DFT results

[r²SCAN] α-quartz GeO2, magnesium-on-germanium substitution (Mg_Ge), net spin moment: 0 μB for charge 0, 1 μB for charge -1, metastable defect configuration for charge 0 (remark: it has rearranged away from the named sites; a lower electronic state was found; one vibration describes it poorly; from an extrapolated curve; such values missed their lab check): Huang–Rhys factor for lattice relaxation after the charge-state change 0 → -1, evaluated in charge state -1 = 210
[rev-vdW-DF2] α-cristobalite SiO2(101) with 4.9 single silanols per nm², band of the Si-O stretch of O bonded to Hf and Si (mixed with the Hf-O stretch of O bonded to Hf and Si; one mode per cell) at the reacting site before the step Hf-O-H* + ZnEt2 → Hf-O-ZnEt* + C2H6 (earlier: HfCl4 binds at O-H and loses Cl as HCl, then H2O replaces the grafted group's Cl with OH, releasing HCl (three times)), 1.6 nm² cell (remark: not checked against measurements): out-of-plane IR intensity per cell = 380 km/mol
[r²SCAN] LiF (space group Fm-3m), in tension along [110], other stresses relaxed (remark: past the first instability in r2SCAN): minimum phonon frequency over q-points commensurate with a small supercell at a tensile strain of 15% (excluding acoustic modes at Γ, imaginary given as negative) = -3.92 THz, minimum phonon frequency over q-points commensurate with a small supercell at a tensile strain of 22.5% (excluding acoustic modes at Γ, imaginary given as negative) = -6.49 THz
[HSE06 (partly with r2SCAN force constants) + T-matrix and Boltzmann transport] 4H-SiC, aluminum-on-carbon substitution (Al_C), Al_C(h) in 4H, charge state +3, 2 unpaired e⁻, off-center, interstitial–vacancy-pair-like, phonon scattering by free carriers omitted, N = 1×10^20 cm^-3, T = 300 K, RTA (remark: the same calculation in r2SCAN missed its lab check on dopants that give free carriers; the defect's scattering is probably a little low; leaves out scattering by the defect's spin or reorientation; from a small supercell, whose images affect the defect strongly): frequency below which phonons contribute 50% of κ_L = 2.4 THz, phonon MFP at 50% thermal conductivity accumulation = 2100 nm